Computed values

At the rev-vdW-DF2//r²SCAN+rVV10 level, the reaction HfCpCl3 → C5H4Cl3Hf* + H* (by C-H scission; HfCpCl3 = trichloro(cyclopentadienyl)hafnium) at a full inhibitor layer of butanethiol (bound by BuSH → C4H9S* + ½ H2; 5.7 per nm²), less one molecule per cell, on bare Ru(0001) slab (1.57 nm² surface unit cell) (remark: not checked against measurements; an unconfirmed saddle) shows a transition-state energy (relative to the separated reactants) of 0.89 eV, an activation barrier (from the adsorbed state) of 1.35 eV and a shift of the transition-state energy by the inhibitor (inhibited less uninhibited surface, each at its best site) of 2.86 eV.
At the r²SCAN+rVV10//rev-vdW-DF2 level, the splitting of adsorbed NH3 into adsorbed NH2 and one hydrogen adatom on the silicon-terminated (10-11) plane of hexagonal MoSi2 (remark: the same calculation in rev-vdW-DF2 missed its lab check) shows an activation barrier from the adsorbed reactant of 0.93 eV and an energy of the transition state relative to the gas-phase reactant of -0.17 eV.
According to CCSD(T)//ωB97X-D3(BJ), the gas-phase DEA reaction e⁻ + RhO → Rh + O⁻ (remark: not checked against measurements; some of this molecule's thresholds have a large triples correction; a ground state's spin is unsure; an atom's spin-orbit lowering may be too small) has a thermochemical threshold energy at 0 K of 2.72 eV.
At the HISS level, interstitial O in 4H-SiC (space group P63mc) (total spin moment of 1 μB in the -1 charge state and 0 μB in the -2 charge state, with a metastable structure in the -1 charge state) (remark: one charge is never the lowest (negative U); such values missed their lab check) shows an emission width at 0 K (hole capture at charge -2) of 0.28 eV.
According to ωB97M-V//r²SCAN+rVV10, H2O adsorbed on a full inhibitor layer of pyrrole (bound by pyrrole + OH* → C4H4N* + H2O; 3.3 per nm²) on amorphous HfO2 with 6.7×10¹⁴ OH/cm² (1.19 nm² surface unit cell) (remark: r2SCAN+rVV10 missed its lab check on layers' densities and losses; one patch of a glass that a learned potential made) has a molecular adsorption energy (negative if bound) of -1.11 eV.
At the HSE06 ΔSCF on r²SCAN+rVV10 geometries level, a Cl atom (in ClH2Si; bonded to Si) of reacted SiH2Cl2 (split into ClH2Si (on O) and Cl (on Ga)) on amorphous InGaZnO4 with 6.9 OH per nm² (coverage 0.86 per nm²) (remark: not checked against measurements; one small patch, and a learned potential made the glass; the surface is metastable, as it has a lower form; other products may be lower) shows a core-level Cl 2p3/2 binding-energy shift (relative to Cl bonded to Si in gaseous SiH2Cl2) of -1.85 eV.
At the optB88-vdW//rev-vdW-DF2 level, PhEt adsorbed on Mo(321) (PhEt: ethylbenzene) (remark: the same calculation in rev-vdW-DF2 missed its lab check) shows an adsorption energy (negative if bound) of -2.41 eV and a formation energy (against CH4(g) and H2(g)) of 5.00 eV.
According to HSE06 ΔSCF on r²SCAN+rVV10 geometries, an Ir atom (in C10H14IrO4; bonded to 3 O, and to 3 O of the surface) of the adsorbed product of the step O-H* + Ir(acac)3 → O-Ir(acac)2* + Hacac on hydroxyl-covered (0001) face of alpha-Al2O3 bearing 15.3 bridged OH groups per square nanometre (adsorbed at an areal density of 0.73/nm²) (remark: its lab check passed, but had no case like this; its calibration, in a metal, may not carry over; the product may have lower forms; less sure for a transition metal in a compound) has a core-level Ir 4f7/2 binding energy (from the vacuum level of the adsorbate-free surface, calibrated to one measured line) of 66.59 eV.